Computed values

formula & theory & shortest adsorbate-to-substrate Al–Ni bond distance [Å] & shortest Al_ads–Al_surf distance [Å] & shortest adsorbate-to-substrate H–Ni bond distance [Å] & shortest adsorbate-to-substrate I–Al bond distance [Å] & Al–H bond length in the adsorbate [Å] & Al–I bond length in the adsorbate [Å] \\
\hline
AlHI$_2$ adsorbed on NiAl(110) exposing both Al and Ni atoms & rev-vdW-DF2 & 2.41 & 2.84 & 1.56 & 3.25 & 1.86 & 2.57 \\